Calculated properties

[HISS] diamond cubic elemental silicon [#227], W interstitial, N↑ − N↓ equivalent to 1 μB at q = +1 and 0 μB at q = 0 (remark: other motions may carry the capture; such barriers missed their lab check, and real ones can be far lower): Marcus barrier for electron capture in charge state +1 = 1.34 eV
[HISS] monoclinic HfO2 [P21/c], Nb on Hf's site next to a vacancy of O, on the O site with 4 Hf neighbours at a mean 2.20 Å, net spin 1 μB at charge -2 and 2 μB at charge -3, in a metastable form at charge -3 (remark: from an extrapolated curve; such barriers missed their lab check, and real ones can be far lower): Marcus barrier for electron capture in charge state -2 = 0.18 eV
[r2SCAN] beta-Si3N4 [P63/m], Si on N's site next to a vacancy of N, on the N site with 3 Si neighbours at a mean 1.73 Å and the N site with 3 Si neighbours at a mean 1.74 Å, net spin 1 μB at charge +3 and 0 μB at charge +2 (remark: the pair isn't bound at some charges; one charge would lose its carrier to a band; from an extrapolated curve; such barriers missed their lab check, and real ones can be far lower): Marcus barrier for valence-band hole capture by the +2 charge state = 0.40 eV